Computed values

triclinic Sn5Te6 (P-1) by DFT (r2SCAN) => shear modulus 23 GPa, Young's modulus E 56 GPa